omega-phase titanium, under uniaxial strain of +1.2% in the [1$\bar{1}$00] direction / GFN1-xTB (tight binding) / lowest optical phonon at the zone centre (negative if imaginary): -46.95 cm⁻¹
AgLiTe [No. 187] / vdW-DF3-opt2 / lowest optical phonon at the zone centre (negative if imaginary): -60.36 cm⁻¹